Computed values

formula  functional  result
In0.1875Ga0.8125As0.6875Sb0.3125/Al0.625Ga0.375As0.4375Sb0.5625 heterojunction on a (001) InP substrate  HSE06 + spin-orbit coupling  conduction band step from In0.1875Ga0.8125As0.6875Sb0.3125 to Al0.625Ga0.375As0.4375Sb0.5625 0.816 eV; valence band step from Al0.625Ga0.375As0.4375Sb0.5625 to In0.1875Ga0.8125As0.6875Sb0.3125 0.102 eV; calculated band gap of In0.1875Ga0.8125As0.6875Sb0.3125 0.569 eV; calculated band gap of Al0.625Ga0.375As0.4375Sb0.5625 1.49 eV
Fm-3m BaSe(100) on F-43m CdTe(110), fit 2  r2SCAN+rVV10 with HSE06 band edges  valence band step from CdTe to BaSe -0.612 eV; conduction band step from CdTe to BaSe 0.764 eV